Within ωB97M-V//ωB97X-D3(BJ), the gas-phase dissociation TaCl4(NMe2) → TaCl4 + NMe2 (remark: not checked against measurements) is found to have a 0 K bond dissociation energy of 3.14 eV.

Within scalar-relativistic CCSD(T), an isolated neutral Cr–I atom pair (lowest electronic state found, head-on collision, by centre-of-mass energy) (remark: not checked against measurements; less sure, as one determinant describes the pair poorly) is found to have a minimum approach distance at an energy of 3000 eV of 0.4383 Å.

Within transition-state theory on r2SCAN+rVV10, H2 adsorbed on NH2/NH-terminated a-Si3N4 (4.3 and 4.3 groups/nm², respectively) following N–H* + MoO2Br2(g) → N–MoO2Br* + HBr(g) (1.16 nm² cell, gas at 10 Pa) (remark: not checked against measurements; one patch of a glass that a learned potential made; the precursor's own reaction is doubtful; the slab has a lower form) is found to have a log10 θ_mol,eq (fractional, non-reactive) at 250 °C of -7.6.

gaseous SiH3(NSi2H6) (NSi2H6: disilylamido) was studied in PBE0-D3(BJ), where its Si-H bond length (central atom to ligand) equals 1.487 Å, its Si-N bond length (central atom to ligand) equals 1.735 Å, its IAO atomic charge at the Si center equals 0.79 e and its Bader charge of the central Si atom equals 2.83 e.

an isolated neutral As–Sn atom pair (lowest electronic state found, head-on collision, by centre-of-mass energy) was studied in scalar-relativistic Hartree-Fock (remark: not checked against measurements), where its minimum approach distance at an energy of 1 eV equals 2.052 Å, its minimum approach distance at an energy of 3 eV equals 1.920 Å, its minimum approach distance at an energy of 10 eV equals 1.679 Å, its minimum approach distance at an energy of 30 eV equals 1.426 Å, its minimum approach distance at an energy of 100 eV equals 1.139 Å and its minimum approach distance at an energy of 300 eV equals 0.903 Å.

an isolated neutral Sb–Tl atom pair (lowest electronic state found, classical scattering by the repulsive part of the potential, by centre-of-mass energy) was studied in scalar-relativistic CCSD(T) (remark: not checked against measurements), where its diffusion cross section at 100 eV equals 5.88 Å² and its diffusion cross section at 300 eV equals 3.93 Å².

Within HSE06 on r2SCAN geometries, an O atom (bonded to 2 In, 1 Ga and 1 Zn; 3.05 Å from the defect) at interstitial H (charge +1; as a hydroxyl; nearest metals Zn at 2.2 Å, Ga at 2.4 Å, Zn at 2.4 Å, In at 2.6 Å and In at 2.8 Å) in amorphous In-Ga-Zn-O (In:Ga:Zn = 2:1:1) (remark: such values missed their lab check; a learned potential made the glass) is found to have an oxygen-17 quadrupolar coupling C_Q of -2.90 MHz.

Within r2SCAN+rVV10, bilayer α-In2Se3 (tetrahedral sides facing each other) sliding from AcBbA BcCaB to AcBbA CaAbC stacking (at -1% biaxial strain, sites lettered from the bottom, anions in capitals) (remark: this method missed its lab check; a layer's own planes slip at some shifts, so it may keep its form only by symmetry) is found to have a domain wall width w_shear (FK model) of 3.78 nm.

Within rev-vdW-DF2//r2SCAN+rVV10, the reaction HF(g) → F(surface) + 1/2 H2(g) on initially bare Si(100), with buckled dimers (p(2×2)), after adsorbing 5.1 F per nm² (1.18 nm² cell) (remark: r2SCAN+rVV10 missed its lab check on metals) is found to have a mean energy of reaction for building up this coverage from zero of -1.88 eV.

The reaction O-H* + MoO2Cl2 → O-MoO2Cl* + HCl at a full inhibitor layer of (dimethylamino)trimethylsilane (bound by SiMe3(NMe2) + H* → SiC3H9* + C2H7N; 2.8 per nm²) on amorphous SiO2 with 4.1 OH per nm² (1.45 nm² cell, gas at 10 Pa) was studied in transition-state theory on ωB97M-V//r2SCAN+rVV10 (remark: not checked against measurements; one patch of a glass that a learned potential made; the slab has a lower form; with estimated vibrations), where its Arrhenius activation energy at 400 °C, relative to the adsorbed state equals 1.02 eV, its log10[k(400 °C)/s⁻¹] for the adsorbed precursor state reacting equals 3.7, its log10(k_rev/s⁻¹) at 400 °C equals 7.3 and its log10 of the reactive uptake coefficient at 400 °C equals -10.2.

Within scalar-relativistic PBE0, an isolated neutral Mo–Te atom pair (lowest electronic state found, relative to the separate atoms) (remark: not checked against measurements) is found to have an interaction energy ΔE_int at 1.4 Å of 52.04 eV, an interaction energy ΔE_int at 1.5 Å of 34.44 eV, an interaction energy ΔE_int at 1.6 Å of 21.73 eV, an interaction energy ΔE_int at 1.8 Å of 7.571 eV, an interaction energy ΔE_int at 2 Å of 1.192 eV and an interaction energy ΔE_int at 2.2 Å of -1.498 eV.

Within LAK on r2SCAN geometries, an In atom (bonded to 5 O; 2.78 Å from the defect) at interstitial H (charge -1; as a hydroxyl; nearest metals Zn at 2.3 Å, In at 2.6 Å, In at 2.7 Å, In at 2.8 Å and Ga at 2.9 Å) in amorphous InGaZnO4 with a low mass density of 4.75 g cm⁻³ (remark: such values missed their lab check, which had only other elements; a learned potential made the glass; metals trap two of the electrons, and in HSE06 such forms are almost never as stable as charge +1; includes a lasting rearrangement of the glass; the sign means little, as η is near 1) is found to have a ¹¹⁵In quadrupolar coupling constant C_Q of -82 MHz.